DFT results

At the DFT-r2SCAN level, CrAu3 (Pm-3m) shows an atomic volume of 17 Å³/atom. At the DFT-HSE06 level, Rb2SiP2 (Ibam) shows a calculated energy gap of 1.9 eV.